First-principles data

| Crystal | Space group | Case | Method | Valence band maximum below the vacuum level [eV] |
|---|---|---|---|---|
| Al1 K1 O6 Ti2(110) | C2/c | 13.5 Å film | DFT (PBEsol) | 6.09 |
| Ba2 Ge6 Sr1(100) | Immm | 4.7 Å film | r2SCAN meta-GGA | 2.91 |
| As2 La1(001) | P21/c | 20.3 Å film | HSE06 hybrid DFT | 3.80 |
| K4 O4 Th1(010) | C2/m | 7.5 Å film | HSEsol+SOC | 3.42 |
| Br5 Na3 Tl2(100) | C2/m | 18.9 Å film | DFT (PBEsol) | 6.08 |
| Ag3AsSe4 | Pmn21 | (100) surface, 15.9 Å film | optB86b-vdW | 5.25 |
| Ca1 Ge1 O3(001) | C2/c | 5.4 Å film | DFT (PBEsol) | 6.01 |
| Ge1 Hg1 Se1(100) | Pmn21 | 7.8 Å film | HLE17 | 5.70 |
| Co1 K2 Pd2 S4(110) | Fmmm | 7.9 Å film | HSE06 hybrid DFT | 4.70 |
| As1 Ga1 Ra1(11-20) | P3m1 | 10.9 Å film | HSE06 hybrid DFT | 3.16 |
| ordered PbS0.25Se0.75(010) | C2/m | 10.7 Å film | DFT-LDA | 4.77 |
| Bi1 Cu1 Se3 Sn1(001) | P21/m | 8.8 Å film | HSE06 hybrid DFT | 4.95 |
| Ag2 Cr2 S6 Sb1(010) | C2/m | 10.7 Å film | DFT-LDA | 5.29 |
| Ag2 As2 Si1(110) | I-42d | 9.6 Å film | sX-LDA | 5.52 |
| alpha-LiN3(010) | - | 6.6 Å film | HSE06 hybrid DFT | 6.80 |
| Ca2 N3 P1(001) | Cmce | 11.2 Å film | HSE06 hybrid DFT | 4.70 |
| YAgS2 | - | (001) film, about 12 Å thick (on the ordered crystal's own axes), with Te for the outermost S | HSE06 hybrid DFT | 6.09 |
| Ag2 Cr2 Mn1 S6(110) | C2/m | 10.1 Å film | WC | 5.03 |
| Br2 Ti1 | - | nanosheet | HISS | 4.91 |
| Cl4 Pa1(001) | I41/amd | 9.4 Å film | HSE06 hybrid DFT | 6.04 |
| Bi1 Ca1 Li1(100) | Pnma | 15.4 Å film | r2SCAN+D3(BJ)-ATM | 3.48 |
| Br2 H1 La1 | P63/mmc | nanosheet, 3 layers | DFT-LDA | 7.18 |
| Bi1 Cu1 O3(001) | P21/c | 4.2 Å film | r2SCAN+D3(BJ)-ATM | 5.54 |
| CdZn2Se2Te | P3m1 | (11-20) surface, 6.3 Å film | rev-vdW-DF2 | 5.57 |